First-principles data

compound, symmetry, theory, remark, c [Å]
GaVC2, P63mc, DFT (PBEsol), doubtful, 10.09
wurtzite LiBr, P63mc, r2SCAN meta-GGA, -, 6.669